r²SCAN run on GaY4Se3 [Cmmm] finished: calculated band gap = 0.00 eV
r2SCAN+rVV10 run on InHg2NaBr4 [P1] finished: electron density of states mass = 1.3 m_e, effective density of conduction states at 300 K = 3.9e+19 per cm³, distance to the next conduction band = 0.79 eV, hole mass = 1.1 m_e, hole density of states mass = 2.5 m_e, effective density of valence states at 300 K = 1e+20 per cm³
r²SCAN run on Y2Co5B4 [Fmmm] finished: formation energy = -0.45 eV per atom
r²SCAN run on GaZn4Y5 [P4/mmm] finished: states at the Fermi level per eV per atom of its element (Y 4d) = 1.27, states at the Fermi level per eV per atom of its element (Zn 3d) = 0.023, states at the Fermi level per eV per atom of its element (Ga 4s) = 0.044, states at the Fermi level per eV per atom of its element (Ga 4p) = 0.28